Simulation summary

Calculations on a neutral vacant iridium site (next to 6 Ir and 6 Ru) in Ir₅Ru₄ (space group I4/mmm, tetragonal) (27-atom simulation cell) with DFT-PBEsol yield a DOS within ~0.4 eV of E_F of 0.983 states/eV per atom.
With DFT-r2SCAN, we obtain for bismuth incorporated on the sulfur sublattice (site 7 of 8) in W₃NbS₈ (space group Pm, monoclinic) (site fraction 1/32) a DOS within ~0.4 eV of E_F of 0.255 states/eV per atom.
Calculations on lead incorporated on the nickel sublattice in γ′-trinickel aluminide (8.33% Pb-doped) with DFT-r2SCAN (remark: doubtful: the average over energy may be far from the value at the Fermi level itself, and can even change the other way) yield a DOS within ~0.4 eV of E_F of 0.626 states/eV per atom.
Calculations on a neutral calcium-on-platinum antisite defect (4-fold site) in Pt₃RhCa₂Si₄ (space group P4̄m2, tetragonal) (40-atom simulation cell) with DFT-r2SCAN yield a DOS within ~0.4 eV of E_F of 0.400 states/eV per atom.
With HSE12s, we obtain for calcium incorporated on the magnesium sublattice (site 2 of 3) in Cu₂LaMg₆ (space group P4/mmm, tetragonal) (site fraction 1/24) a DOS within ~0.4 eV of E_F of 0.484 states/eV per atom.
With r²SCAN+rVV10, we obtain for a neutral Y-on-Ca antisite in CaYNi2As2 (space group P63/mmc) (36-atom cell) a DOS within ~0.4 eV of E_F of 0.475 states/eV per atom.
With DFT-HSE06, we obtain for magnesium incorporated on the strontium sublattice in RhSrBaGe (space group R3m, rhombohedral) (site fraction 1/7) a DOS within ~0.4 eV of E_F of 0.740 states/eV per atom.
With LAK, we obtain for Sn₅Ge₉ (space group Cm, monoclinic) a DOS within ~0.4 eV of E_F of 0.042 states/eV per atom.
With DFT-HSE06, we obtain for a neutral vacant cobalt site (10-fold site) in Co₉ThSi₂ (space group I4₁/amd, tetragonal) (24-atom simulation cell) a DOS within ~0.4 eV of E_F of 0.357 states/eV per atom, a spin polarisation near the Fermi level of 0.29 %, a total spin magnetic moment of the cell of 28.11 μ_B and a maximum local spin moment of 1.932 μ_B.
With rMS-RPBEl, we obtain for sodium incorporated on the hafnium sublattice (8-fold site) in Hf₅Si₃ (space group P3̄1m, trigonal) (site fraction 1/30) a DOS within ~0.4 eV of E_F of 0.494 states/eV per atom.
With DFT-PBEsol, we obtain for MgLiAg₂Sc₄ (space group Amm2, orthorhombic) a DOS within ~0.4 eV of E_F of 1.079 states/eV per atom.
Calculations on Ti4ZnGa11 (space group P4mm) with HISS yield a DOS within ~0.4 eV of E_F of 0.216 states/eV per atom.
Calculations on iodine incorporated on the selenium sublattice (site 1 of 3) in La₈As₃Se₅ (space group R3̄m, rhombohedral) (site fraction 1/10) with DFT-HSE06 yield a DOS within ~0.4 eV of E_F of 0.389 states/eV per atom.
Calculations on Al₂La₈Ge (space group C2/m, monoclinic) with HSEsol yield a DOS within ~0.4 eV of E_F of 0.802 states/eV per atom.
With AM05, we obtain for chromium incorporated on the iridium sublattice in calcium iridate (CaIrO₃) (space group P6₃22, hexagonal) (site fraction 1/6) a DOS within ~0.4 eV of E_F of 0.419 states/eV per atom, a spin polarisation near the Fermi level of -23.49 %, a total spin magnetic moment of the cell of 0.599 μ_B and a maximum local spin moment of 1.603 μ_B.
Calculations on aluminum incorporated on the magnesium sublattice (next to 2 Ag, 1 Au, 5 La and 4 Mg) in AgAuLa₂Mg₄ (space group Amm2, orthorhombic) (site fraction 1/16) with AM05 yield a DOS within ~0.4 eV of E_F of 0.637 states/eV per atom.
Calculations on yttrium incorporated on the tantalum sublattice in hexagonal tantalum diboride (6.25% Y-doped) with HISS yield a DOS within ~0.4 eV of E_F of 0.256 states/eV per atom.
With DFT-HSE06, we obtain for CuHf₂Si₄ (space group Cmcm, orthorhombic) a DOS within ~0.4 eV of E_F of 0.201 states/eV per atom.
With LAK, we obtain for WV₄Ti (space group F4̄3m, cubic) a DOS within ~0.4 eV of E_F of 1.465 states/eV per atom.
With DFT-PBEsol, we obtain for BaCa4Pd5 (space group P4/mmm) a DOS within ~0.4 eV of E_F of 0.371 states/eV per atom.
Calculations on barium incorporated on the lanthanum sublattice in ScLaC (space group Pmmn, orthorhombic) (site fraction 1/12) with r²SCAN+D3(BJ)-ATM yield a DOS within ~0.4 eV of E_F of 0.790 states/eV per atom.
With OFR2, we obtain for indium incorporated on the zinc sublattice in ZnCuPdLa (space group R3m, rhombohedral) (site fraction 1/8) a DOS within ~0.4 eV of E_F of 0.594 states/eV per atom.
With r²SCAN+SOC, we obtain for a neutral vacant zirconium site (8-fold site) in Pb₃Zr₅Te (space group P6₃/mcm, hexagonal) (36-atom simulation cell) a DOS within ~0.4 eV of E_F of 0.560 states/eV per atom.
With DFT-PBEsol, we obtain for Pt₃PdY₆La₄ (space group P1, triclinic) a DOS within ~0.4 eV of E_F of 1.135 states/eV per atom and an energy relative to the composition-weighted average of La₂Y₃Pt₂ and La₂Y₃Pd₂ in their C2/m forms of -0.374 meV/atom.
With optPBE-vdW, we obtain for mercury incorporated on the gallium sublattice in GaCoFe₂C (space group P2/m, monoclinic) (site fraction 1/6) a DOS within ~0.4 eV of E_F of 1.019 states/eV per atom, a spin polarisation near the Fermi level of -32.52 %, a total spin magnetic moment of the cell of 14.29 μ_B and a maximum local spin moment of 1.373 μ_B.
Calculations on In substituting for Ga in Ti4NiGaN2 (space group P-6m2) (1 in 4) with DFT-r2SCAN yield a DOS within ~0.4 eV of E_F of 0.606 states/eV per atom.
With DFT-PBEsol, we obtain for a neutral Nb vacancy (site 1 of 2) in Hf2Nb2WC5 (space group R3m) (40-atom cell) a DOS within ~0.4 eV of E_F of 0.234 states/eV per atom.
Calculations on yttrium incorporated on the vanadium sublattice in L12 Pd₃V (site fraction 1/8) with optB88-vdW yield a DOS within ~0.4 eV of E_F of 0.952 states/eV per atom, a spin polarisation near the Fermi level of 67.15 %, a total spin magnetic moment of the cell of 8.443 μ_B and a maximum local spin moment of 1.429 μ_B.
Calculations on Bi substituting for Ge in a sheet of AlGeTe3 (1 in 4) with DFT-r2SCAN yield a DOS within ~0.4 eV of E_F of 0.386 states/eV per atom.
With HISS, we obtain for a neutral Ga vacancy (next to 4 Al, 6 Ga and 2 Y) in YGa4Al (space group Pmma) (48-atom cell) a DOS within ~0.4 eV of E_F of 0.299 states/eV per atom.
Calculations on β1-AlCu₃ with OFR2 yield a DOS within ~0.4 eV of E_F of 0.267 states/eV per atom.
With DFT-r2SCAN, we obtain for cadmium incorporated on the palladium sublattice (next to 5 Pd and 5 Ti) in Pd₅Ti₃ (space group P4/mmm, tetragonal) (5% Cd-doped) a DOS within ~0.4 eV of E_F of 0.697 states/eV per atom.